crystal  space group  case  functional  D(E) averaged from about 0.4 eV below to about 0.4 eV above EF [states/eV per atom]
hexagonal Ta3HfC2  #194  neutral hydrogen in an interstitial position (H_i), 48-atom host supercell  r²SCAN  0.514
orthorhombic Ir5Ca2B4  #69  iridium-site nickel (Ni_Ir) (site 3 of 3), substituted fraction x = 1/15  TM  0.283
Zr3GeN2  P63/mmc  -  r²SCAN  0.329
tetragonal Al3Ni2Rh  #123  -  r²SCAN  0.403